Computed values

crystal, space group, system, functional, remark, result
amorphous In-Zn oxide (In:Zn = 1:2), -, "O atom (bonded to 2 In and 2 Zn; 2.77 Å from the defect) at an O vacancy (charge +2; the missing O was bonded to 2 In and 2 Zn; nearest metals Zn at 2.2 Å, In at 2.5 Å, Zn at 2.6 Å, In at 2.6 Å and Zn at 3.3 Å)", LAK on r2SCAN geometries, such values missed their lab check; a learned potential made the glass, nuclear quadrupole coupling constant C_Q of ¹⁷O -1.97 MHz
proton bound to O at the head-to-tail 90° domain wall on (011) in polar orthorhombic (Pca21) Hf0.5Zr0.5O2, -, "a twin that exchanges b and c, by the operation (a,c,b), cations ordered in planes that alternate along a, charge +1, defect at (0.25, 0.75, 0.75) of the non-polar parent's cell, 3-fold O site, one defect per 75 Å² of wall", r2SCAN on r2SCAN+rVV10 geometries, "not checked against measurements; the periodic cell distorts the wall's potential step; uncorrected for its images' field, which can attract the wall", abs(ΔE) between the two domains 0.000 eV
cubic silicon, Fd-3m, "Nb on Si's site at the 90° Shockley partial, Burgers vector 1/6⟨112⟩, line along ⟨110⟩, glide plane (111), core structure: glide set, with the single-period reconstruction, one defect per 15.4 Å of line", r2SCAN meta-GGA, this method missed its lab check, "defect–dislocation interaction energy, attraction counted as positive, Fermi energy 0.08 eV above the valence band edge 1.79 eV; defect–dislocation interaction energy, attraction counted as positive, Fermi energy 0.59 eV above the valence band edge 1.85 eV"
amorphous phase of In-Ga-Zn-O with 3:1:1 cation stoichiometry, -, "In atom (with a share of the trapped electrons; neighbours O at 2.15, 2.20, 2.24, 2.27 and 2.44 Å; nearest metal In at 2.93 Å; 1.95 Å from the defect) at an O vacancy (charge 0; the missing O was bonded to 3 In and 1 Zn; nearest metals In at 2.0 Å, In at 2.1 Å, Zn at 2.5 Å, In at 2.7 Å and Zn at 2.9 Å)", r2SCAN meta-GGA, not checked against measurements; a learned potential made the glass; it may ionize in a larger cell; with the core hole its sign may differ, "In 1s BE shift (initial state only) vs. mean In BE of the defect-free film 0.18 eV; In 1s BE shift (initial state only, same atom, defective minus pristine) 0.27 eV"
surface reaction Si3H8(ads) → SiH3SiHSiH3(ads) + H(ads) on Co/Si-terminated CoSi(100) initially covered with CO at 3.4 per nm², -, 1.17 nm² of surface per periodic cell, harmonic transition-state theory on r2SCAN+rVV10//rev-vdW-DF2, "the same calculation in rev-vdW-DF2 missed its lab check on clean surfaces' barriers; it may split as it lands; the barrier may be too low, as DFT didn't follow the whole path; the slab's lower magnetic state isn't used", base-10 logarithm of the forward reaction rate constant in s⁻¹ at 200 °C 12.1; base-10 logarithm of the forward reaction rate constant in s⁻¹ at 300 °C 12.5; base-10 logarithm of the forward reaction rate constant in s⁻¹ at 400 °C 12.7
cubic boron arsenide, F-43m, "tantalum interstitial, lowest-energy state along the hop path", DFT (PBEsol), not checked against measurements, "relaxation volume for q = +1, E_F at the VBM 23.2 Å^3; Ω_rel for q = +1 with E_F at the conduction-band minimum 22.1 Å^3"
Zn/Hf co-doped rocksalt Al0.75Sc0.25N with 8.33% Zn and 8.33% Hf on the cation sites, -, "stress-free, Al28Sc12Hf4Zn4N48 SQS supercell, one configuration", r2SCAN+rVV10, -, volume per cation site 19.11 Å^3
the reaction Ni(CH2CHCH2)(Cp)* → Ni(CH2CCH2)(Cp)* + H* on Si-terminated NiSi2(111) precovered with 2.6 N(CH3)2 per nm², -, 1.15 nm² cell, rev-vdW-DF2, -, "d_TS(C-H), breaking bond 1.73 angstrom; TS imaginary mode frequency with a frozen slab (absolute value) 649 cm^-1; Bader charge on the adsorbate in the transition state (net) -1.16 e; zero-point vibrational energy correction to the forward reaction barrier -0.25 eV"